Cr3N (space group C2221)
functional: r2SCAN
intraband plasma frequency: 2.51 eV
square root of the mean-square Fermi velocity: 2.61 ×10⁵ m/s
interconnect figure of merit ρλ: 22.2 ×10⁻¹⁶ Ω m²
minimum plasma frequency: 1.19 eV
plasma frequency along the direction where it is highest: 2.97 eV
product of resistivity and electron mean free path along the most favourable axis: 15.8 ×10⁻¹⁶ Ω m²